Task: estimate the PBEsol result for ordered Ga0.5Al0.5As0.25Sb0.75 (R3m) (under uniaxial strain of -0.75% in the [0001] direction).
Answer: lowest optical phonon at the zone centre (negative if imaginary) 36.12 cm⁻¹

Q: What does r2SCAN give for alpha-germanium telluride (R3m) ((11-20) plane strained biaxially by -1.6%)?
A: The lowest optical phonon at the zone centre (negative if imaginary) is 94.00 cm⁻¹.

Task: estimate the PET-OMat-S+D3(BJ) (machine-learned potential) result for lanthanum arsenate (I41/amd) (under 8 GPa pressure).
Answer: lowest optical phonon at the zone centre (negative if imaginary) -60.01 cm⁻¹

Q: What does PET-OMat-S (machine-learned potential) give for ThRh2 (P63/mmc)?
A: The lowest optical phonon at the zone centre (negative if imaginary) is 64.03 cm⁻¹.

Q: What does MACE-MPA-0 (machine-learned potential) give for WRu3O8 (Cmmm)?
A: The lowest optical phonon at the zone centre (negative if imaginary) is 122.5 cm⁻¹.

Q: What does CHGNet 0.3.0 (machine-learned potential) give for Ti2MnFe (P4/mmm) ((001) plane strained biaxially by +0.75%)?
A: The lowest optical phonon at the zone centre (negative if imaginary) is 135.8 cm⁻¹.

Task: estimate the r2SCAN result for a sheet of PtAsF.
Answer: lowest optical phonon at the zone centre (negative if imaginary) 180.8 cm⁻¹

Q: What does PBE give for GaBNP (P3m1) (at 5 GPa)?
A: The lowest optical phonon at the zone centre (negative if imaginary) is 156.7 cm⁻¹.

Task: estimate the PET-OMat-S (machine-learned potential) result for Bh CoPt (P-6m2).
Answer: lowest optical phonon at the zone centre (negative if imaginary) 140.4 cm⁻¹

Q: What does SevenNet-0+D3(BJ) (machine-learned potential) give for Sr2HfSnO6 (I4/m) (under uniaxial strain of -1% in the [110] direction)?
A: The lowest optical phonon at the zone centre (negative if imaginary) is -79.49 cm⁻¹.

Q: What does LDA give for ordered Na0.5Li1.5S (Fd-3m)?
A: The lowest optical phonon at the zone centre (negative if imaginary) is -26.53 cm⁻¹, the mean electronic relative permittivity is 4.156, the long-wavelength refractive index (mean over directions) is 2.039 and the birefringence (extraordinary less ordinary index) is 0.000.

Q: What does PBE give for ScBN2 (P4/mmm) (under 6 GPa pressure)?
A: The lowest optical phonon at the zone centre (negative if imaginary) is -746.9 cm⁻¹.

Task: estimate the PBE+D3(BJ) result for ordered Hg0.5Zn0.5S (P3m1).
Answer: lowest optical phonon at the zone centre (negative if imaginary) 35.10 cm⁻¹

Q: What does EAM (force field) give for Fe2Co3Pd3 (P-4m2)?
A: The lowest optical phonon at the zone centre (negative if imaginary) is 109.8 cm⁻¹.

Q: What does MACE-MPA-0 (machine-learned potential) give for a two-dimensional (2D) nanosheet of InSbSeTe2?
A: The lowest optical phonon at the zone centre (negative if imaginary) is 33.57 cm⁻¹.

Task: estimate the PET-OMat-S (machine-learned potential) result for LiVNCl (P-6m2).
Answer: lowest optical phonon at the zone centre (negative if imaginary) -167.2 cm⁻¹